Computed values

Within DFT-PBEsol, CrTaC2 (P4/mmm) is found to have a minimum optical phonon frequency ω_min at the Γ point (imaginary modes negative) of 174.8 cm⁻¹.